Calculated properties

low-cristobalite SiO$_2$(101) with 4.9 single silanol groups per square nanometre, reaction O-Si(nPr)(OMe)2* + H2O → O-Si(nPr)(OH)(OMe)* + MeOH (co-reactant's ligand exchange; following O-H* + Si(nPr)(OMe)3 → O-Si(nPr)(OMe)2* + MeOH; the grafted Si is bonded to one O of the surface), 1.63 nm² simulation cell | transition-state theory on rev-vdW-DF2//r2SCAN+rVV10 (remark: r2SCAN+rVV10 missed its lab check on barriers; a higher saddle may lie on the way) | log10 of the gas-surface reaction rate in s⁻¹ per free site at a reactant gas pressure of 1 Torr and 100 °C: -7.1 | log10 of the gas-surface reaction rate in s⁻¹ per free site at a reactant gas pressure of 1 Torr and 200 °C: -5.5 | log10 of the gas-surface reaction rate in s⁻¹ per free site at a reactant gas pressure of 1 Torr and 300 °C: -4.4 | log10 of the gas-surface reaction rate in s⁻¹ per free site at a reactant gas pressure of 1 Torr and 400 °C: -3.7 | log10(k/s⁻¹) from the adsorbed state at 100 °C: -4.3 | log10(k/s⁻¹) from the adsorbed state at 200 °C: -0.9
otherwise H-covered Si(110), reaction H2Se(g) → SeH* + H* (dissociative adsorption) at two bonded surface atoms (bare Si and bare Si), 1.25 nm² cell | transition-state theory on HSE06-D3(BJ)//r2SCAN+rVV10 with a CCSD(T) cluster correction (remark: r2SCAN+rVV10 missed its lab check on barriers) | log10 of the gas-surface reaction rate in s⁻¹ per free site at a reactant gas pressure of 1 Torr and 1000 °C: 4.5 | log10(k/s⁻¹) from the adsorbed state at 400 °C: 11.8 | log10(k/s⁻¹) from the adsorbed state at 600 °C: 11.9 | log10(k/s⁻¹) from the adsorbed state at 800 °C: 12.0 | log10(k/s⁻¹) from the adsorbed state at 1000 °C: 12.1